First-principles data

- amorphous In-Ga-Zn oxide (In:Ga:Zn = 3:1:2), In atom (with a share of the trapped electrons; neighbours O at 2.16, 2.17 and 2.18 Å; nearest metal Zn at 3.11 Å; 2.23 Å from the defect) at an O vacancy holding one H (charge -1; as H on metal; the missing O was bonded to 2 In and 1 Ga; nearest metals Ga at 1.8 Å, In at 2.2 Å, In at 2.4 Å, Ga at 3.4 Å and Zn at 3.5 Å): DFT (r2SCAN) (remark: a learned potential made the glass; it may ionize in a larger cell; metals trap two of the electrons, and in HSE06 such forms are almost never as stable as charge +1) s-electron gain inside the atomic sphere vs. the same atom with no defect 0.25
- amorphous Ga-Zn oxide (Ga:Zn = 5:1), Ga atom (with a share of the trapped electrons; neighbours O at 1.85, 1.88 and 1.91 Å; nearest metal Ga at 2.48 Å; 3.45 Å from the defect) at interstitial H (charge -1; as a hydroxyl; nearest metals Ga at 2.6 Å, Zn at 2.7 Å, Ga at 3.1 Å, Ga at 3.2 Å and Ga at 3.3 Å): DFT (r2SCAN) (remark: a learned potential made the glass; metals trap two of the electrons, and in HSE06 such forms are almost never as stable as charge +1; includes a lasting rearrangement of the glass) s-electron gain inside the atomic sphere vs. the same atom with no defect 0.07
- amorphous 5:1:6 indium-gallium-zinc oxide, In atom (with a share of the trapped electrons; neighbours O at 2.10, 2.10 and 2.13 Å; nearest metal In at 2.86 Å; 1.85 Å from the defect) at an O vacancy (charge 0; the missing O was bonded to 2 In and 2 Zn; nearest metals Zn at 1.7 Å, In at 1.8 Å, In at 2.0 Å, Zn at 2.4 Å and Zn at 3.1 Å): DFT (r2SCAN) (remark: a learned potential made the glass) s-electron gain inside the atomic sphere vs. the same atom with no defect 0.07
- amorphous InGaZnO4 of low density (5.53 g/cm³), In atom (with a share of the trapped electrons; neighbours O at 2.09, 2.23, 2.31 and 2.42 Å; nearest metal Zn at 2.79 Å; 1.69 Å from the defect) at an O vacancy holding one H (charge -1; as H on metal; the missing O was bonded to 2 In and 1 Zn; nearest metals Zn at 1.7 Å, In at 1.7 Å, In at 2.3 Å, Zn at 3.2 Å and In at 3.3 Å): DFT (r2SCAN) (remark: a learned potential made the glass; metals trap two of the electrons, and in HSE06 such forms are almost never as stable as charge +1) s-electron gain inside the atomic sphere vs. the same atom with no defect 0.16
- amorphous 1:2:1 indium-gallium-zinc oxide, Ga atom (with a share of the trapped electrons; neighbours O at 1.84, 1.86 and 1.91 Å; nearest metal Zn at 2.57 Å; 1.65 Å from the defect) at an O vacancy (charge 0; the missing O was bonded to 2 Ga and 1 Zn; nearest metals Zn at 1.6 Å, Ga at 1.6 Å, Ga at 1.6 Å, Ga at 3.1 Å and Ga at 3.3 Å): DFT (r2SCAN) (remark: a learned potential made the glass) s-electron gain inside the atomic sphere vs. the same atom with no defect 0.05
- amorphous In-Zn oxide (In:Zn = 1:3), Zn atom (with a share of the trapped electrons; neighbours O at 1.95, 1.98 and 2.10 Å; nearest metal Zn at 2.51 Å; 1.63 Å from the defect) at an O vacancy (charge 0; the missing O was bonded to 2 In and 2 Zn; nearest metals Zn at 1.6 Å, In at 2.0 Å, Zn at 2.2 Å, In at 2.6 Å and Zn at 2.7 Å): DFT (r2SCAN) (remark: a learned potential made the glass; it may ionize in a larger cell) s-electron gain inside the atomic sphere vs. the same atom with no defect 0.06
- amorphous 1:1:4 indium-gallium-zinc oxide, Zn atom (with a share of the trapped electrons; neighbours O at 2.01, 2.02 and 2.04 Å; nearest metal Zn at 2.55 Å; 1.87 Å from the defect) at an O vacancy (charge 0; the missing O was bonded to 4 Zn; nearest metals Zn at 1.7 Å, Zn at 1.9 Å, Zn at 1.9 Å, Zn at 3.0 Å and In at 3.4 Å): DFT (r2SCAN) (remark: a learned potential made the glass) s-electron gain inside the atomic sphere vs. the same atom with no defect 0.07
- amorphous In-Ga-Zn oxide (In:Ga:Zn = 1:1:2), Ga atom (with a share of the trapped electrons; neighbours O at 1.88, 1.88 and 1.93 Å; nearest metal Ga at 2.68 Å; 1.57 Å from the defect) at an O vacancy (charge 0; the missing O was bonded to 2 Ga and 1 Zn; nearest metals Ga at 1.6 Å, Ga at 1.6 Å, Zn at 2.4 Å, Zn at 3.2 Å and Zn at 3.6 Å): DFT (r2SCAN) (remark: a learned potential made the glass) s-electron gain inside the atomic sphere vs. the same atom with no defect 0.07
- amorphous 1:3:2 indium-gallium-zinc oxide, Ga atom (with a share of the trapped electrons; neighbours O at 1.87, 1.98 and 1.99 Å; nearest metal Ga at 2.53 Å; 1.4 Å from the defect) at an O vacancy (charge 0; the missing O was bonded to 3 Ga; nearest metals Ga at 1.4 Å, Ga at 1.6 Å, Ga at 3.3 Å, Zn at 3.3 Å and Zn at 3.3 Å): DFT (r2SCAN) (remark: a learned potential made the glass) s-electron gain inside the atomic sphere vs. the same atom with no defect 0.11
- amorphous ternary oxide containing gallium and zinc in a mole ratio of 1 to 1, Zn atom (with a share of the trapped electrons; neighbours O at 2.01, 2.20 and 2.27 Å; nearest metal Zn at 2.49 Å; 2.59 Å from the defect) at interstitial H (charge -1; as a hydroxyl; nearest metals Zn at 2.5 Å, Ga at 2.6 Å, Zn at 2.6 Å, Zn at 2.6 Å and Zn at 2.6 Å): DFT (r2SCAN) (remark: a learned potential made the glass; it may ionize in a larger cell; metals trap two of the electrons, and in HSE06 such forms are almost never as stable as charge +1; includes a lasting rearrangement of the glass) s-electron gain inside the atomic sphere vs. the same atom with no defect 0.10
- amorphous 1:4:1 indium-gallium-zinc oxide, Ga atom (with a share of the trapped electrons; neighbours O at 1.87, 1.89 and 1.93 Å; nearest metal In at 2.60 Å; 3.46 Å from the defect) at interstitial H (charge -1; as a hydroxyl; nearest metals Ga at 2.4 Å, Ga at 2.4 Å, Ga at 2.5 Å, In at 2.7 Å and In at 2.9 Å): DFT (r2SCAN) (remark: a learned potential made the glass; metals trap two of the electrons, and in HSE06 such forms are almost never as stable as charge +1; includes a lasting rearrangement of the glass) s-electron gain inside the atomic sphere vs. the same atom with no defect 0.10
- amorphous Ga2O3 (a-Ga2O3), Ga atom (with a share of the trapped electrons; neighbours O at 1.90, 1.91 and 1.92 Å; nearest metal Ga at 2.41 Å; 1.71 Å from the defect) at an O vacancy holding one H (charge -1; as H on metal; the missing O was bonded to 3 Ga; nearest metals Ga at 1.7 Å, Ga at 1.9 Å, Ga at 2.3 Å, Ga at 3.4 Å and Ga at 3.6 Å): DFT (r2SCAN) (remark: a learned potential made the glass; metals trap two of the electrons, and in HSE06 such forms are almost never as stable as charge +1) s-electron gain inside the atomic sphere vs. the same atom with no defect 0.12
- amorphous 2:1:2 indium-gallium-zinc oxide, In atom (with a share of the trapped electrons; neighbours O at 2.16, 2.26, 2.28, 2.34 and 2.65 Å; nearest metal Ga at 2.59 Å; 4.85 Å from the defect) at interstitial H (charge -1; as a hydroxyl; nearest metals Zn at 2.3 Å, Ga at 2.5 Å, Ga at 2.5 Å, Zn at 2.6 Å and Zn at 2.8 Å): DFT (r2SCAN) (remark: a learned potential made the glass; metals trap two of the electrons, and in HSE06 such forms are almost never as stable as charge +1) s-electron gain inside the atomic sphere vs. the same atom with no defect 0.12
- amorphous 5:1:3 indium-gallium-zinc oxide, In atom (with a share of the trapped electrons; neighbours O at 2.06, 2.13 and 2.20 Å; nearest metal Zn at 2.56 Å; 2.83 Å from the defect) at interstitial H (charge -1; as a hydroxyl; nearest metals Zn at 2.7 Å, In at 2.8 Å, In at 2.8 Å, In at 2.8 Å and Zn at 2.9 Å): DFT (r2SCAN) (remark: a learned potential made the glass; it may ionize in a larger cell; metals trap two of the electrons, and in HSE06 such forms are almost never as stable as charge +1; includes a lasting rearrangement of the glass) s-electron gain inside the atomic sphere vs. the same atom with no defect 0.20
- amorphous ternary oxide containing indium and gallium in a mole ratio of 1 to 5, In atom (with a share of the trapped electrons; neighbours O at 2.16, 2.19, 2.48 and 2.56 Å; nearest metal Ga at 2.61 Å; 1.82 Å from the defect) at an O vacancy holding one H (charge -1; as H on metal; the missing O was bonded to 3 Ga; nearest metals Ga at 1.6 Å, In at 1.8 Å, Ga at 2.1 Å, Ga at 3.1 Å and Ga at 3.4 Å): DFT (r2SCAN) (remark: a learned potential made the glass; metals trap two of the electrons, and in HSE06 such forms are almost never as stable as charge +1) s-electron gain inside the atomic sphere vs. the same atom with no defect 0.25
- amorphous In-Ga-Zn oxide (In:Ga:Zn = 1:3:6), In atom (with a share of the trapped electrons; neighbours O at 2.17, 2.17, 2.18 and 2.35 Å; nearest metal Zn at 2.91 Å; 5.68 Å from the defect) at interstitial H (charge -1; as a hydroxyl; nearest metals Ga at 2.3 Å, Zn at 2.4 Å, Zn at 2.7 Å, Zn at 2.8 Å and In at 3.0 Å): DFT (r2SCAN) (remark: a learned potential made the glass; metals trap two of the electrons, and in HSE06 such forms are almost never as stable as charge +1) s-electron gain inside the atomic sphere vs. the same atom with no defect 0.09